1. Ti3Co3Ge2Si (P3), neutral Ge vacancy (next to 3 Co and 6 Ti), 27-atom cell: AM05 N(E) within ~0.4 eV of E$_F$ 0.702 states/eV per atom
2. TaNbSi$_2$C$_4$ (P3m1, no. 156), neutral carbon vacancy (VC) (next to 3 Si and 1 Ta), 32-atom cell, from the pure elements: MACE-MPA-0 (machine-learned potential) formation energy 1.43 eV
3. orthorhombic cobalt monophosphide, (001) surface, 13.7 Å film: GGA-PBE E$_{vac}$ − E$_F$ 4.81 eV
4. Li$_2$AuGa (F$\bar{4}$3m, no. 216), aluminum-on-gallium substitution (AlGa), 1 in 8: r²SCAN substitution energy -0.01 eV
5. HfCoNiSi$_2$ (I$\bar{4}$m2, no. 119): DFT-LDA total magnetic moment per atom 0.02 Bohr magnetons per atom
6. Cr3S4-type FeTi$_2$S$_4$, (001) surface, 15.8 Å film: GGA-PBE mean nearest-neighbour (NN) spacing 2.376 Å, separation of the film's two opposite outermost atomic planes 13.79 Å, min. internuclear distance 2.282 Å
7. hexagonal chromium disilicide, neutral chromium vacancy (VCr), 27-atom cell, Si-rich: SevenNet-0 (machine-learned potential) formation energy 0.77 eV
8. YGe$_2$SbTe$_5$ (P3m1, no. 156), lead-on-antimony substitution (PbSb), 1 in 4: DFT-LDA (remark: doubtful: it includes the strain energy of another functional's geometry) substitution energy -0.12 eV